Relaxed structures from a DFT study of a Si vacancy near the interface of SiO2 on Si(111)

They can include metastable forms and reference structures, such as a clean host or a free molecule. Learned potentials proposed many of the starting structures, and made any amorphous part.

A periodic cell (H6O85Si181, charge -2), relaxed in r2SCAN:
272
Lattice="11.5491 0 0 0 13.3358 0 -0.2515 0.7446 30.4363" pbc="T T T"
Si 11.438 0.285 0.312
Si 9.397 3.608 0.54
Si 1.874 3.516 0.718
Si 3.721 6.983 0.75
Si 1.723 10.322 0.749
Si 5.525 10.536 0.72
Si 3.738 0.446 0.805
Si 11.458 7.097 0.8
Si 5.695 3.645 0.879
Si 7.583 7.023 0.897
Si 7.551 2.279 1.321
Si 11.341 2.467 1.316
Si 9.537 5.837 1.425
Si 1.749 12.565 1.408
Si 5.78 12.755 1.439
Si 1.793 5.816 1.472
Si 3.681 9.223 1.476
Si 7.454 9.337 1.525
Si 9.307 10.855 1.54
Si 5.633 5.884 1.6
Si 11.278 9.368 1.572
Si 3.756 2.586 1.74
Si 7.562 2.41 3.687
Si 11.364 2.396 3.711
Si 9.415 12.187 3.658
Si 1.789 5.721 3.832
Si 9.491 5.766 3.794
Si 3.679 9.119 3.839
Si 1.729 12.453 3.789
Si 5.576 12.467 3.767
Si 5.614 5.774 3.924
Si 7.451 9.103 3.879
Si 11.402 9.094 3.895
Si 3.712 2.438 4.025
Si 9.443 1.188 4.415
Si 1.729 1.32 4.619
Si 5.669 1.313 4.637
Si 7.571 4.614 4.575
Si 11.386 4.612 4.576
Si 1.772 7.952 4.608
Si 9.43 7.993 4.602
Si 3.666 11.35 4.605
Si 7.463 11.317 4.645
Si 11.374 11.315 4.639
Si 3.696 4.665 4.71
Si 5.569 7.986 4.688
Si 9.467 1.259 6.839
Si 11.399 4.634 6.941
Si 7.568 4.653 6.932
Si 1.744 1.309 6.983
Si 5.647 1.315 6.982
Si 3.701 4.664 7.04
Si 1.774 7.974 6.965
Si 5.609 7.993 7.029
Si 9.458 7.983 6.971
Si 3.676 11.323 6.976
Si 7.527 11.316 6.992
Si 11.385 11.323 6.987
Si 5.652 3.542 7.746
Si 9.473 3.496 7.682
Si 11.392 6.864 7.739
Si 3.696 0.214 7.76
Si 7.562 0.199 7.758
Si 11.364 0.2 7.766
Si 1.764 3.534 7.765
Si 3.687 6.88 7.802
Si 7.543 6.867 7.775
Si 1.753 10.196 7.755
Si 5.601 10.219 7.787
Si 9.46 10.206 7.768
Si 1.779 3.534 10.118
Si 5.668 3.539 10.094
Si 9.486 3.523 10.054
Si 3.704 6.867 10.142
Si 7.552 6.874 10.139
Si 11.413 6.864 10.106
Si 1.757 10.177 10.108
Si 5.625 10.214 10.14
Si 9.48 10.203 10.135
Si 3.707 13.544 10.13
Si 7.567 13.529 10.113
Si 11.375 13.526 10.128
Si 7.585 2.411 10.885
Si 11.39 2.421 10.878
Si 3.735 2.457 10.872
Si 5.627 5.744 10.916
Si 1.786 5.751 10.917
Si 9.488 5.75 10.867
Si 3.694 9.092 10.895
Si 7.558 9.101 10.925
Si 11.386 9.068 10.948
Si 1.768 12.401 10.866
Si 5.639 12.434 10.925
Si 9.458 12.418 10.958
Si 7.614 2.405 13.238
Si 11.41 2.425 13.222
Si 3.764 2.479 13.222
Si 9.514 5.769 13.224
Si 3.706 9.085 13.234
Si 1.772 12.381 13.213
Si 5.635 5.731 13.276
Si 1.815 5.754 13.279
Si 7.581 9.105 13.29
Si 11.386 9.062 13.332
Si 5.647 12.43 13.294
Si 9.447 12.424 13.337
Si 1.834 1.307 13.825
Si 5.667 1.345 14.018
Si 7.608 4.632 13.96
Si 11.427 4.643 14.01
Si 5.644 7.974 13.965
Si 3.71 11.293 14.019
Si 9.524 1.323 14.121
Si 1.808 7.972 14.065
Si 11.378 11.306 14.063
Si 3.714 4.662 14.174
Si 9.449 7.949 14.154
Si 7.531 11.296 14.189
Si 1.895 1.289 16.108
Si 7.651 4.594 16.284
Si 5.653 7.963 16.287
Si 5.679 1.352 16.364
Si -0.079 4.655 16.351
Si 1.834 7.975 16.423
Si 3.694 11.272 16.366
Si 11.342 11.306 16.422
Si 9.573 1.338 16.52
Si 3.733 4.669 16.617
Si 9.418 7.891 16.569
Si 7.495 11.273 16.613
Si 3.763 13.514 17.015
Si 1.765 3.409 17.111
Si 1.725 10.214 17.117
Si 0.049 13.563 17.068
Si 5.752 3.573 17.18
Si 7.395 6.713 17.226
Si -0.089 6.86 17.175
Si 7.569 13.583 17.184
Si 9.582 3.605 17.253
Si 3.804 6.974 17.312
Si 5.509 10.081 17.282
Si 9.453 10.134 17.312
H 3.72 13.527 18.493
O 0.57 13.738 18.643
O 1.445 2.992 18.695
O 7.39 0.475 18.816
O 6.067 3.791 18.802
O 6.856 6.371 18.785
O 1.62 10.262 18.758
O 9.724 3.824 18.9
O 4.097 7.334 18.929
O 5.195 9.763 18.9
O 9.542 10.023 18.972
Si 1.205 1.615 19.511
Si 0.105 6.76 19.5
Si 6.516 5.06 19.715
H 1.13 5.78 19.933
Si 4.502 8.627 19.858
O 10.18 6.224 20.036
O 0.54 8.23 20.099
O 2.611 1.17 20.177
Si 9.503 4.747 20.225
Si 1.579 9.485 20.166
O 7.931 11.681 20.223
Si 8.04 13.29 20.182
O 9.585 13.734 20.277
Si 8.877 10.379 20.398
O 7.907 4.772 20.496
O 3.106 9.096 20.533
O 0.162 1.853 20.715
O 5.294 5.214 20.79
O 7.965 9.179 20.975
O 5.518 8.371 21.121
O 1.084 10.547 21.273
O 7.317 0.622 21.439
Si 10.656 0.841 21.4
O 4.88 1.537 21.43
O 10.185 4.133 21.542
O 10.018 10.665 21.492
Si 3.277 1.583 21.578
O -0.141 12.848 21.915
O 2.803 3.08 22.008
Si 6.713 9.065 21.997
Si -0.138 11.239 22.051
Si 6.043 0.909 22.354
Si 5.205 5.418 22.4
O 6.29 10.524 22.537
O 9.984 1.725 22.592
O 1.523 7.111 22.585
O 6.675 5.994 22.712
O 2.808 13.869 22.726
Si 10.491 3.258 22.855
O 4 6.416 22.863
H 0.75 7.545 22.953
O 5.51 12.889 23.016
O 0.497 3.161 23.181
O 5.101 4.071 23.309
Si 2.05 3.407 23.417
O 7.169 8.332 23.386
O 6.476 1.889 23.547
Si 2.559 6.426 23.629
O -0.012 10.854 23.602
Si 6.017 11.553 23.742
O 2.247 4.888 23.948
Si 7.133 6.836 23.998
O 9.871 3.966 24.155
Si 2.467 0.776 24.298
Si 6.052 3.229 24.321
O 2.6 2.37 24.536
O 8.569 6.295 24.542
O 0.943 13.659 24.518
O 7.391 4.002 24.735
O 4.848 11.039 24.722
O 7.302 11.858 24.686
O 2.338 10.988 24.901
H 10.023 13.306 24.851
Si 8.781 4.745 25.035
Si 0.763 10.684 25
O 5.988 6.578 25.126
O 2.37 7.146 25.074
O 3.48 13.3 25.256
O 0.673 9.128 25.378
Si 3.624 11.706 25.537
Si 11.305 13.264 25.548
O 5.3 2.898 25.705
O 0.111 11.742 26.045
Si 1.538 8.008 26.164
Si 7.565 12.031 26.281
O 9.177 4.737 26.596
O 8.954 11.264 26.599
Si 5.99 6.39 26.745
O 7.627 13.601 26.677
O 11.292 0.973 26.761
O 0.395 7.274 27.066
O 3.83 11.486 27.126
Si 5.538 3.368 27.245
O 6.248 4.848 27.204
O 7.162 7.417 27.158
O 2.625 8.623 27.183
O 6.41 11.353 27.168
O 4.559 6.831 27.327
O 1.931 2.277 27.526
O 8.902 2.339 27.623
Si 0.366 2.024 27.811
O 11.163 3.461 27.75
O 10.753 9.585 27.769
Si 7.731 1.29 27.939
Si 9.581 3.787 27.854
O 6.39 2.214 28.022
O 4.123 3.541 27.959
O 4.996 9.301 28.037
Si 9.481 10.575 27.974
Si 5.096 10.913 27.986
Si 10.964 8.004 28.147
Si 3.901 8.117 28.05
O 9.506 7.304 28.182
Si 8.041 7.971 28.383
O 8.272 9.584 28.47
Si 2.894 2.831 28.714
O 9.826 11.776 28.996
O 0.272 1.366 29.263
O 9.177 4.41 29.286
O 8.115 13.768 29.27
O 3.452 7.712 29.528
O 5.147 11.447 29.492
O 3.409 1.584 29.612
O 2.063 3.947 29.57
O 0.038 7.88 29.617
O 7.231 7.535 29.69
H 1.429 10.978 29.693
H 5.244 4.497 29.847
Si 9.319 12.942 30.076

A periodic cell (H6O85Si181, charge -1, net moment 1 μB), relaxed in r2SCAN:
272
Lattice="11.5491 0 0 0 13.3358 0 -0.2515 0.7446 30.4363" pbc="T T T"
Si 9.491 3.59 0.593
Si 7.522 0.14 0.685
Si 11.532 6.886 0.749
Si 9.479 10.214 0.702
Si 1.783 10.264 0.732
Si 5.54 10.303 0.696
Si 3.67 0.362 0.81
Si 1.896 3.407 0.759
Si 5.646 3.542 0.835
Si 7.568 6.792 0.839
Si 3.701 6.901 0.75
Si 11.223 0.18 0.945
Si 7.511 9.089 1.316
Si 7.62 2.407 1.434
Si 11.397 2.466 1.494
Si 1.844 5.686 1.497
Si 9.573 5.78 1.499
Si 3.688 9.13 1.523
Si 11.423 9.132 1.502
Si 1.746 12.496 1.489
Si 5.555 12.505 1.49
Si 5.615 5.769 1.571
Si 3.776 2.478 1.766
Si 9.23 12.293 1.85
Si 7.642 9.198 3.688
Si 7.769 2.4 3.822
Si 9.609 5.822 3.85
Si 5.749 12.516 3.811
Si 11.466 2.489 3.87
Si 1.879 5.811 3.858
Si 5.728 5.826 3.901
Si 3.782 9.168 3.866
Si 11.464 9.274 3.857
Si 1.854 12.501 3.853
Si 3.829 2.513 4.051
Si 7.904 11.534 4.123
Si 9.665 1.16 4.601
Si 5.797 1.383 4.647
Si 7.685 4.666 4.585
Si 1.834 8.074 4.597
Si 5.747 8.086 4.602
Si 9.557 8.082 4.562
Si 3.817 11.404 4.62
Si 11.379 11.555 4.601
Si 1.865 1.387 4.658
Si -0.036 4.708 4.653
Si 3.806 4.757 4.718
Si 7.824 11.471 6.675
Si 9.632 1.414 6.936
Si 7.69 4.728 6.946
Si 9.584 8.085 6.937
Si 0.013 11.415 6.934
Si 1.883 1.387 7.014
Si 5.79 1.38 6.993
Si -0.019 4.741 6.996
Si 3.831 4.75 7.044
Si 1.894 8.068 6.952
Si 5.769 8.096 6.953
Si 3.851 11.408 6.97
Si 5.862 10.357 7.619
Si 7.73 0.267 7.708
Si 5.774 3.616 7.748
Si 9.606 3.623 7.748
Si -0.034 6.974 7.743
Si 7.674 6.957 7.744
Si 1.914 10.289 7.738
Si 9.625 10.321 7.7
Si -0.041 0.275 7.795
Si 3.838 0.293 7.771
Si 1.897 3.622 7.782
Si 3.832 6.989 7.756
Si 5.806 10.322 10.024
Si -0.038 0.275 10.146
Si 3.835 0.289 10.138
Si 7.694 0.257 10.074
Si 1.902 3.624 10.128
Si 5.781 3.619 10.094
Si 9.604 3.631 10.095
Si -0.016 6.967 10.104
Si 3.835 6.969 10.104
Si 7.675 6.961 10.115
Si 1.899 10.273 10.09
Si 9.606 10.305 10.082
Si 3.857 9.205 10.83
Si -0.039 2.512 10.889
Si 3.849 2.539 10.883
Si 7.699 2.481 10.862
Si 5.742 5.833 10.896
Si 1.912 5.851 10.901
Si 9.611 5.856 10.881
Si -0.036 9.178 10.916
Si 7.692 9.197 10.886
Si 1.895 12.485 10.884
Si 5.771 12.509 10.905
Si 9.581 12.503 10.948
Si -0.036 2.51 13.231
Si 7.707 2.477 13.217
Si 3.86 2.561 13.231
Si 9.627 5.854 13.229
Si 3.829 9.187 13.185
Si 1.879 12.463 13.23
Si 1.923 5.842 13.266
Si 5.733 5.818 13.261
Si -0.055 9.158 13.301
Si 7.686 9.191 13.257
Si 5.756 12.503 13.279
Si 9.548 12.505 13.325
Si 1.929 1.39 13.849
Si 7.706 4.713 13.928
Si 5.745 8.066 13.944
Si 5.76 1.419 14.01
Si -0.009 4.726 14.029
Si 1.92 8.068 14.028
Si 3.818 11.38 14.025
Si 9.613 1.406 14.112
Si 9.555 8.037 14.123
Si -0.078 11.39 14.069
Si 3.811 4.748 14.18
Si 7.633 11.373 14.181
Si 1.959 1.359 16.134
Si 7.726 4.674 16.247
Si 5.724 8.058 16.266
Si 5.749 1.426 16.356
Si 0.017 4.728 16.382
Si 1.92 8.061 16.393
Si 3.773 11.361 16.379
Si 11.399 11.371 16.432
Si 9.636 1.422 16.509
Si 9.504 7.961 16.524
Si 3.804 4.745 16.634
Si 7.576 11.343 16.608
Si 3.832 13.604 17.041
Si 1.796 10.294 17.103
Si 0.095 13.63 17.07
Si 1.845 3.459 17.172
Si 5.835 3.653 17.159
Si 9.646 3.694 17.24
Si 7.473 6.802 17.167
Si -0.004 6.951 17.165
Si 7.637 13.655 17.169
Si 3.88 7.064 17.309
Si 5.584 10.166 17.288
Si 9.508 10.171 17.322
H 3.786 13.652 18.523
O 6.926 6.478 18.722
O 1.677 10.329 18.74
O 0.559 13.791 18.659
O 7.438 0.534 18.796
O 1.562 2.99 18.753
O 6.18 3.878 18.772
O 9.755 3.922 18.884
O 4.151 7.451 18.92
O 5.272 9.855 18.907
O 9.534 9.941 18.974
Si 0.192 6.848 19.496
Si 1.201 1.634 19.568
Si 6.585 5.178 19.662
H 1.231 5.865 19.881
Si 4.556 8.732 19.867
O 10.276 6.299 20.035
O 0.619 8.308 20.124
O 7.947 11.665 20.102
Si 9.55 4.844 20.213
Si 1.634 9.584 20.164
Si 8.009 13.275 20.168
O 2.512 1.075 20.331
Si 8.893 10.387 20.391
O 9.525 13.77 20.379
O 7.957 4.926 20.479
O 3.161 9.208 20.54
O 0.103 1.928 20.714
O 5.331 5.358 20.688
O 5.546 8.48 21.149
O 8.004 9.246 21.111
O 1.127 10.668 21.243
Si 10.632 0.908 21.447
O 10.056 10.77 21.422
O 7.148 13.802 21.393
O 10.18 4.188 21.53
O 4.718 1.401 21.626
Si 3.118 1.456 21.771
Si -0.114 11.318 22.03
O -0.131 12.933 21.966
Si 6.708 9.154 22.083
O 2.662 2.957 22.188
Si 5.189 5.491 22.298
Si 6.016 0.888 22.423
O 1.384 6.812 22.604
O 6.291 10.625 22.622
O 10.001 1.799 22.651
O 6.634 6.075 22.711
O 3.934 6.427 22.756
Si 10.407 3.363 22.887
O 2.572 13.78 22.926
H 0.602 7.224 22.978
O 5.105 4.092 23.108
O 0.383 3.455 23.335
O 5.573 12.991 23.337
O 6.631 2.022 23.381
O 7.059 8.392 23.493
Si 1.954 3.397 23.585
Si 2.554 6.343 23.627
O -0.022 10.858 23.562
Si 6.022 11.565 23.907
O 9.598 4.021 24.099
O 2.447 4.814 24.113
Si 6.981 6.874 24.058
Si 5.974 3.25 24.182
Si 2.216 0.717 24.498
O 2.308 2.309 24.725
O 8.376 6.319 24.694
O 4.79 11.052 24.81
O 0.701 13.638 24.841
O 7.166 4.05 24.902
O 2.266 10.897 24.939
O 7.317 11.736 24.875
O 2.381 7.163 25.022
Si 0.69 10.574 24.971
H 9.826 13.088 24.963
Si 8.604 4.749 25.113
O 5.738 6.579 25.081
O 0.567 9.006 25.281
O 4.984 2.746 25.353
O 3.281 13.251 25.412
Si 3.516 11.657 25.601
Si 11.053 13.026 25.755
Si 1.461 7.94 26.103
O -0.025 11.499 26.082
Si 7.509 11.97 26.472
O 9.135 4.61 26.632
Si 5.651 6.183 26.663
Si 4.939 3.133 26.929
O 8.902 11.279 26.92
O 7.478 13.539 26.854
O 5.599 4.614 27.043
O 0.337 7.132 26.969
O 10.828 13.809 27.141
O 7.006 6.859 27.192
O 2.455 8.612 27.191
O 3.72 11.402 27.185
O 4.309 6.78 27.297
O 6.324 11.248 27.267
O 3.439 3.127 27.515
O 5.762 2.021 27.757
O 8.285 2.478 27.812
O 10.588 9.358 27.821
Si 9.336 3.677 27.95
Si 7.197 1.324 27.992
O 10.799 2.993 27.963
Si 3.73 8.078 28.041
O 4.886 9.199 28.035
Si 4.985 10.81 28.014
O 9.456 7.013 28.06
Si 10.884 7.77 28.086
Si 9.246 10.235 28.109
O 1.381 1.597 28.196
O 8.016 9.168 28.187
Si -0.223 1.492 28.284
Si 7.945 7.551 28.279
Si 2.571 2.544 28.746
O 9.15 4.446 29.364
O -0.022 7.594 29.547
O 3.326 7.69 29.539
O 9.363 11.069 29.484
O 5.022 11.341 29.522
O 7.296 14.027 29.471
O 1.946 3.794 29.59
O 10.787 0.931 29.712
O 3.486 1.557 29.651
O 7.275 7.156 29.672
H 1.573 10.991 29.674
H 5.265 4.297 29.784

A periodic cell (H6O85Si181, charge -1, net moment 1 μB), relaxed in r2SCAN:
272
Lattice="11.5491 0 0 0 13.3358 0 -0.2515 0.7446 30.4363" pbc="T T T"
Si 11.454 0.279 0.304
Si 9.388 3.57 0.526
Si 1.863 3.527 0.706
Si 3.725 6.989 0.741
Si 1.735 10.309 0.743
Si 5.56 10.556 0.703
Si 3.723 0.458 0.792
Si 11.453 7.076 0.789
Si 5.653 3.648 0.876
Si 7.587 7.02 0.888
Si 11.342 2.456 1.313
Si 7.501 2.29 1.35
Si 9.525 5.812 1.424
Si 1.754 12.554 1.407
Si 5.777 12.788 1.446
Si 1.798 5.822 1.474
Si 3.706 9.237 1.47
Si 7.474 9.339 1.52
Si 9.33 10.85 1.531
Si 5.636 5.89 1.597
Si 11.288 9.352 1.567
Si 3.727 2.587 1.745
Si 7.559 2.407 3.712
Si 11.367 2.397 3.708
Si 9.425 12.18 3.654
Si 1.793 5.722 3.831
Si 9.496 5.764 3.793
Si 3.689 9.123 3.831
Si 1.732 12.452 3.786
Si 5.594 12.474 3.781
Si 5.615 5.772 3.922
Si 7.457 9.099 3.873
Si 11.409 9.09 3.891
Si 3.708 2.436 4.03
Si 9.451 1.182 4.415
Si 1.726 1.317 4.62
Si 7.575 4.623 4.575
Si 11.39 4.612 4.576
Si 1.782 7.954 4.604
Si 9.437 7.993 4.598
Si 7.476 11.311 4.645
Si 11.381 11.308 4.637
Si 3.672 11.355 4.598
Si 5.666 1.316 4.654
Si 3.698 4.664 4.71
Si 5.574 7.986 4.683
Si 9.473 1.254 6.84
Si 7.57 4.648 6.935
Si 11.402 4.63 6.939
Si 1.745 1.307 6.984
Si 5.647 1.313 6.996
Si 3.704 4.662 7.04
Si 1.78 7.969 6.961
Si 5.612 7.993 7.024
Si 9.462 7.979 6.967
Si 3.683 11.326 6.968
Si 7.534 11.315 6.991
Si 11.391 11.319 6.984
Si 9.477 3.49 7.681
Si 11.396 6.86 7.736
Si 1.76 10.191 7.749
Si 3.696 0.212 7.763
Si 7.566 0.196 7.76
Si 11.368 0.195 7.768
Si 1.766 3.532 7.766
Si 5.653 3.543 7.751
Si 3.691 6.879 7.802
Si 7.544 6.864 7.769
Si 5.607 10.219 7.783
Si 9.466 10.203 7.766
Si 1.78 3.534 10.119
Si 5.668 3.539 10.097
Si 9.487 3.521 10.053
Si 3.708 6.867 10.141
Si 7.554 6.871 10.133
Si 11.417 6.865 10.104
Si 1.762 10.177 10.106
Si 5.629 10.212 10.138
Si 9.484 10.203 10.134
Si 3.707 13.542 10.132
Si 7.57 13.528 10.114
Si 11.378 13.526 10.129
Si 7.585 2.411 10.887
Si 11.39 2.422 10.879
Si 3.734 2.455 10.876
Si 5.628 5.744 10.918
Si 1.788 5.752 10.919
Si 9.491 5.752 10.866
Si 3.696 9.092 10.895
Si 7.561 9.101 10.924
Si 11.39 9.072 10.945
Si 1.767 12.399 10.87
Si 5.64 12.432 10.927
Si 9.459 12.417 10.961
Si 7.612 2.406 13.24
Si 11.407 2.425 13.223
Si 3.763 2.48 13.224
Si 9.514 5.77 13.224
Si 3.705 9.087 13.234
Si 1.773 12.382 13.217
Si 5.635 5.732 13.278
Si 1.814 5.754 13.28
Si 7.58 9.105 13.29
Si 11.387 9.065 13.33
Si 5.648 12.43 13.296
Si 9.447 12.424 13.338
Si 1.831 1.31 13.831
Si 5.663 1.346 14.024
Si 7.607 4.634 13.965
Si 11.425 4.643 14.014
Si 5.641 7.976 13.971
Si 3.709 11.296 14.024
Si 9.52 1.323 14.127
Si 1.806 7.973 14.069
Si 11.377 11.309 14.068
Si 3.712 4.664 14.179
Si 9.447 7.948 14.154
Si 7.528 11.296 14.193
Si 1.889 1.291 16.113
Si 7.647 4.596 16.288
Si 5.649 7.965 16.292
Si 5.673 1.352 16.37
Si -0.083 4.659 16.355
Si 1.829 7.976 16.427
Si 3.691 11.275 16.372
Si 11.339 11.308 16.427
Si 9.568 1.34 16.526
Si 3.729 4.67 16.623
Si 9.414 7.893 16.571
Si 7.492 11.274 16.619
Si 3.756 13.516 17.02
Si 1.759 3.411 17.116
Si 1.721 10.215 17.123
Si 0.043 13.565 17.075
Si 5.749 3.574 17.185
Si 7.39 6.714 17.23
Si -0.094 6.864 17.179
Si 7.564 13.585 17.19
Si 9.578 3.608 17.258
Si 3.799 6.976 17.318
Si 5.505 10.083 17.288
Si 9.449 10.135 17.318
H 3.712 13.531 18.498
O 0.569 13.741 18.644
O 1.436 2.995 18.696
O 7.383 0.477 18.818
O 6.068 3.792 18.802
O 6.853 6.371 18.785
O 1.618 10.265 18.76
O 9.722 3.83 18.9
O 4.091 7.338 18.93
O 5.188 9.765 18.902
O 9.541 10.02 18.974
Si 1.201 1.618 19.517
Si 0.101 6.765 19.507
Si 6.515 5.06 19.72
H 1.128 5.785 19.932
Si 4.497 8.629 19.864
O 10.175 6.23 20.035
O 0.535 8.236 20.099
O 2.609 1.176 20.176
Si 9.502 4.751 20.229
Si 1.575 9.491 20.172
O 7.93 11.68 20.214
Si 8.036 13.289 20.184
O 9.581 13.736 20.274
Si 8.874 10.379 20.401
O 7.907 4.774 20.498
O 3.102 9.098 20.536
O 0.155 1.856 20.716
O 5.291 5.213 20.79
O 7.961 9.179 20.974
O 5.516 8.37 21.121
O 1.08 10.555 21.274
O 7.314 0.617 21.441
Si 10.648 0.844 21.402
O 4.879 1.539 21.429
O 10.191 4.138 21.542
O 10.014 10.667 21.494
Si 3.276 1.586 21.579
O -0.149 12.852 21.919
O 2.801 3.083 22.008
Si 6.709 9.066 21.997
Si -0.143 11.244 22.054
Si 6.04 0.909 22.355
Si 5.202 5.418 22.4
O 6.285 10.527 22.531
O 9.974 1.731 22.59
O 1.518 7.112 22.581
O 6.671 5.996 22.71
O 2.806 13.871 22.726
Si 10.491 3.26 22.855
O 3.996 6.416 22.859
H 0.74 7.536 22.949
O 5.505 12.891 23.019
O 0.495 3.152 23.184
O 5.1 4.073 23.311
Si 2.048 3.407 23.419
O 7.164 8.336 23.387
O 6.478 1.891 23.546
Si 2.555 6.427 23.624
O -0.013 10.857 23.604
Si 6.014 11.553 23.739
O 2.239 4.889 23.948
Si 7.129 6.839 23.996
O 9.873 3.974 24.154
Si 2.466 0.778 24.298
Si 6.054 3.23 24.319
O 2.601 2.372 24.537
O 8.565 6.3 24.542
O 0.943 13.66 24.52
O 7.392 4.004 24.735
O 4.849 11.039 24.723
O 7.304 11.856 24.68
O 2.337 10.985 24.907
H 10.021 13.31 24.856
Si 8.78 4.75 25.03
Si 0.762 10.684 25.002
O 5.985 6.578 25.124
O 2.373 7.149 25.07
O 3.478 13.3 25.258
O 0.668 9.128 25.38
Si 3.624 11.707 25.537
Si 11.306 13.264 25.548
O 5.306 2.897 25.707
O 0.11 11.742 26.048
Si 1.538 8.008 26.157
Si 7.567 12.017 26.274
O 9.177 4.739 26.594
O 8.959 11.252 26.59
Si 5.99 6.392 26.741
O 7.622 13.583 26.689
O 11.296 0.969 26.766
O 0.398 7.267 27.061
O 3.836 11.489 27.127
Si 5.546 3.37 27.242
O 6.253 4.852 27.207
O 7.159 7.423 27.154
O 2.623 8.623 27.182
O 6.418 11.325 27.158
O 4.561 6.832 27.33
O 1.933 2.29 27.517
O 8.904 2.33 27.6
Si 0.371 2.026 27.805
O 11.162 3.459 27.758
Si 9.578 3.778 27.84
O 10.759 9.578 27.773
Si 7.734 1.286 27.933
O 6.396 2.216 28.028
O 4.132 3.547 27.96
Si 3.896 8.115 28.048
Si 9.487 10.569 27.965
Si 5.101 10.912 27.98
Si 10.967 7.994 28.139
O 4.987 9.303 28.065
O 9.507 7.297 28.18
Si 8.043 7.97 28.376
O 8.28 9.581 28.475
Si 2.896 2.843 28.703
O 9.83 11.776 28.984
O 0.293 1.371 29.264
O 9.16 4.383 29.282
O 8.129 13.785 29.28
O 3.441 7.702 29.526
O 5.173 11.468 29.484
O 3.407 1.594 29.606
O 2.068 3.958 29.566
O 0.039 7.86 29.612
O 7.235 7.531 29.686
H 1.448 10.97 29.687
H 5.221 4.488 29.843
Si 9.332 12.939 30.063
